First-principles data

r²SCAN+rVV10 gives Nb2MoSe4Te2 (space group P3m1, No. 156) (-1.5% [1-100] uniaxial strain, lateral dimensions fixed) a mean nearest-neighbor separation of 2.631 Å, a shortest Mo–neighbor distance in the first coordination shell of 2.704 Å and a distance from Mo to its farthest first-shell neighbor of 2.715 Å.